Simulation summary

When Sc2In3N5 (Imm2) is calculated with TASK, the CBM effective mass is 0.31 m_e.
We ran optB88-vdW on cubic Au2 Hf1 Mg1 (Fm$\bar{3}$m) (remark: without LO-TO splitting) and found that its ω$_{max}$(Γ) is 241 1/cm.